Calculations on an O atom (bonded to 1 Ga and 2 Zn; 3.74 Å from the defect) at interstitial H (charge +1; as a hydroxyl; nearest metals Zn at 2.4 Å, Zn at 2.4 Å, Zn at 2.4 Å, Ga at 2.6 Å and Zn at 2.8 Å) in amorphous Ga-Zn oxide (Ga:Zn = 1:2) with HSE06 on r²SCAN geometries (remark: such values missed their lab check; a learned potential made the glass; includes a lasting rearrangement of the glass) yield a C_Q(¹⁷O) of 5.34 MHz. With DFT (r2SCAN), we obtain for substitutional bromine on the oxygen site (BrO) in monoclinic Ga2O3 (charge state +1, at the O site coordinated by 3 Ga at 1.84–1.94 Å) a net Bader charge of one gallium atom located 2.4 Å from the center of the defect, for the lower-valued of 2 kinds of site there of 1.84 e, a Ga QTAIM charge (single atom, 2.4 Å from the defect centre, higher-valued of 2 site types there) of 1.93 e, a net Bader charge of one gallium atom located 2.5 Å from the centre of the defect of 1.93 e, an avg. Bader charge (2 O sites, 2.8 Å from defect center) of -1.30 e, an avg. Bader charge (2 O sites, 2.9 Å from defect center) of -1.31 e and an avg. Bader charge (2 O sites, 3.0 Å from defect center) of -1.29 e. With DFT (r2SCAN), we obtain for an O atom (bonded to 2 In and 1 Zn at 1.96 to 2.13 Å) in amorphous InZnO_x (In/Zn = 2/1) (no defects, quench #6) (remark: such values missed their lab check; a learned potential made the glass) a C_Q(¹⁷O) of 3.05 MHz and a η (EFG) of 0.64. Calculations on SiH2I2(ads) → SiHI2(ads) + H(ads) on NbSi2(10-12) (Si termination, I precoverage 5.2 nm⁻²) (surface cell area 1.53 nm²) with rev-vdW-DF2 (remark: not checked against measurements; the surface itself rearranges) yield an energy of reaction with all species adsorbed separately of -0.17 eV. With DD-r²SCAN, we obtain for Mg on Al's site next to Zr on Al's site in wurtzite AlN (space group P63mc) (in its lowest form at each charge) (remark: not checked against measurements) an ε(0/1-) − Ev of 5.57 eV, a pressure dependence of the (0/-1) level above EV, d(ET − EV)/dP of 10 meV/GPa and a linear pressure coefficient of E_CBM − ε(0/-1) of 33 meV/GPa. Calculations on a regular Al-O bond near the interface of Al2O3 on GaN(0001) (1.1 Å into the amorphous Al2O3 from interface 2, the N face, (000-1), of GaN against Al2O3, total charge 0, reaction: Al-O + H2 → Al-H + H-O) with HSE06 + transition-state theory with a kT/h prefactor (remark: one path at one site in one model; not checked against measurements) yield a base-10 logarithm of the zero-point-corrected forward rate in s⁻¹ at 125 °C of -8.4, a base-10 logarithm of the zero-point-corrected forward rate in s⁻¹ at 400 °C of 0.5, a zero-point-corrected log10 of the reverse reaction rate in s⁻¹ at 125 °C of 8.8 and a zero-point-corrected log10 of the reverse reaction rate in s⁻¹ at 400 °C of 10.7. Calculations on the open step edge parallel to [11-2] between (111) terraces of Pt (space group Fm-3m) (average over 9-fold coordinated Pt atoms (neighbors within 3.32 Å) on the stepped (243) surface with 8.3 Å wide terraces and unreconstructed single-layer steps) with DFT (PBEsol) yield a displacement Δz from the ideal bulk site along the outward normal of the vicinal surface of 0.01 Å, an average bond length change relative to bulk of -0.8 % and a centre of gravity of the occupied d states referenced to the Fermi energy of -2.84 eV. Calculations on an O atom (in C5MoO5; bonded to C, and to Si of the surface; O-C 1.35 Å, O-surface Si 1.66 Å) of reacted Mo(CO)6 (split into C5MoO5 (on N and Si) and CO (on N and Si)) on bare β-Si3N4(0001) (coverage 0.67 per nm²) with PBEsol ΔSCF on r²SCAN+rVV10 geometries (remark: its lab check passed, but had no case like this; the surface is metastable, as it has a lower form; other products may be lower) yield an O 1s BE (vs. E_vac of the adsorbate-free surface, one-point calibration to experiment) of 538.29 eV. Calculations on the reaction CHCCHCCO* → CHCCHC* + CO* on Rh(100) with harmonic transition-state theory on RPBE//rev-vdW-DF2 yield a log10(k1/s⁻¹), forward step, T = 200 °C of 7.7, a log10(k1/s⁻¹), forward step, T = 300 °C of 8.6, a log10(k1/s⁻¹), forward step, T = 400 °C of 9.3, a log10 of the reverse rate constant in s⁻¹ at 300 °C, per site at unit coverages of 0.5 and a log₁₀ of the surface reaction probability per collision from the gas phase at 300 °C of 0.0. Calculations on substitutional indium on the silicon site (InSi) in zircon (ZrSiO4) with hybrid DFT (HSE06) (remark: the carriers may be the host's own; a charge may not be stable; the host's gap may be too narrow; not checked against measurements) yield an ε(1-/3-) − Ev of 5.98 eV and an Ec − ε(1-/3-) of 0.48 eV. Calculations on polar o-HfO2 co-doped on the cation sublattice with Sr (6.25%) and Mo (6.25%) (zero stress, single Hf28Sr2Mo2O64 SQS, single domain, axis 1 ∥ long axis, axis 3 ∥ P (fluorite reference)) with hybrid DFT (HSE06) (remark: not checked against measurements) yield an elastic stiffness C11 of 202 GPa, an elastic stiffness C22 of 339 GPa, an elastic stiffness C33 of 352 GPa, an elastic stiffness C23 of 101 GPa, an elastic stiffness C13 of 44 GPa and an elastic stiffness C12 of 66 GPa. With LAK on r²SCAN geometries, we obtain for an In atom (with a share of the trapped electrons; neighbours O at 2.11, 2.17, 2.22 and 2.31 Å; nearest metal In at 2.84 Å; 2.1 Å from the defect) at an O vacancy with one H 2.9 Å away (charge -1; as H on metal; the missing O was bonded to 2 Ga and 1 Zn; the metals nearest to the vacant site are In at 2.1 Å, In at 2.1 Å, Zn at 2.2 Å, Zn at 3.3 Å and Ga at 3.4 Å) in amorphous In-Ga-Zn oxide (In:Ga:Zn = 2:1:2) (remark: such values missed their lab check, which had only other elements; a learned potential made the glass; it may ionize in a larger cell; metals trap two of the electrons, and in HSE06 such forms are almost never as stable as charge +1; includes a lasting rearrangement of the glass; the sign means little, as η is near 1) a ¹¹⁵In C_Q of 94 MHz and a η (EFG) of 0.66.